Crystal, Space group, Method, avg. on-site spring constant k of Ag [N/m], avg. on-site spring constant k of La [N/m], avg. on-site spring constant k of O [N/m], avg. on-site spring constant k of Te [N/m]
AgLaOTe, "P4/nmm, No. 129", r2SCAN, 40, 155, 115, 83